Simulation summary

Within r2SCAN meta-GGA, the neutral point defect Va_{Ga} (site 4 of 4) in Sr2Zn3Ga5 (P-4m2, tetragonal) (30 atoms per supercell) is found to have a density of electronic states g(E) within roughly 0.4 eV on either side of the Fermi level of 0.328 states/eV per atom.

The point defect Sb_{Te} (site 4 of 4) in HfSnTe4 (Cmc21, orthorhombic) (on 1 of 24 sublattice sites) was studied in rVV10, where its energy of substitution equals 0.7 eV.

A (11-20)-oriented surface of La2CuZnSi2 (P-6m2, hexagonal) (8.3 Å thick) was studied in optPBE-vdW, where its vacuum work function equals 3.6 eV.

The neutral point defect In_{i} in InGa3Al2P6 (C2, monoclinic) (36 atoms per supercell) was studied in HSE06 hybrid DFT, where its computed largest gap near EF equals 1.476 eV and its computed HOMO-LUMO gap equals 0.000 eV.

Within DFT-LDA, a (010)-oriented surface of MnRh6Al5 (Cmmm, orthorhombic) (12.6 Å thick) is found to have a density of electronic states g(E) within roughly 0.2 eV on either side of the Fermi level of 0.469 states/eV per atom, an electron spin polarization in an energy window around EF of 16.51 % and a maximum spin magnetic moment on a single atom of 3.468 μ_B.

The neutral point defect Te_{S} (site 5 of 5) in ordered MoS1.25Te0.75 (Pm, monoclinic) (24 atoms per supercell) was studied in r2SCAN50 (remark: doubtful: the cells may be in different spin or electronic states, so their differences needn't come from the stated change), where its computed largest gap near EF equals 2.937 eV and its computed HOMO-LUMO gap equals 2.937 eV.

AuTlBr4 (C2/m, monoclinic) was studied in HISS+SOC, where its computed lowest direct bandgap equals 2.056 eV.

Within SOGGA11, Sc2AsPO6 (R3m, rhombohedral) is found to have a bulk elastic modulus of 69 GPa.